DFT results

SrHf(BO3)2 (space group P21/m, monoclinic) | DD-r2SCANH with spin-orbit coupling | theoretical band gap: 7.4 eV
K2CuVS4 (space group Fddd) | PBE | theoretical band gap: 1.2 eV
Mn2Co3CuAl2 (space group Pn-3m) | r2SCAN | largest atomic moment: 3.29 μB | magnetisation: 1.21 T | size of the spin polarisation at Fermi level: 63 % | lead of parallel spins over the best other order: 79 meV per magnetic atom
Cs2IrCl6 (space group I4/mmm) | r2SCAN | largest atomic moment: 0.57 μB | magnetisation: 0.00 T | lead of parallel spins over the best other order: 0.0 meV per magnetic atom